Ca2Pt3AlSi4 (C222), Ni substituting for Pt (4-fold site), 1 in 9 | OFR2 | electronic DOS in a window of about ±0.4 eV centered on the Fermi energy 0.369 states/eV per atom
hexagonal Ti4GaC2As (#187), Ta at the Ti position (TaTi) (site 2 of 2), 1/16 substitution | r2SCAN meta-GGA | electronic DOS in a window of about ±0.4 eV centered on the Fermi energy 0.453 states/eV per atom